trigonal hafnium tungstate in P$\bar{3}$m1, #164
functional: r2SCAN+D3(BJ)
lowest optical phonon at the zone centre (negative if imaginary): 29.46 cm⁻¹

CaMgSe2 in R-3m
functional: PBEsol
computed band gap: 2.26 eV